Calculated properties

[r2SCAN on HSE06 geometries] beta-Si3N4, Si self-interstitial (Si(i)), charge +3, spin 1/2, about Cs symmetry, nucleus: N with 3 Si at 1.74 to 1.76 Å, 1.74 Å from the atom with the most spin: quadrupolar coupling constant CQ for nitrogen-14 = -1.69 MHz, spin-up minus spin-down electron count in the atom's Voronoi cell = 0.141 electrons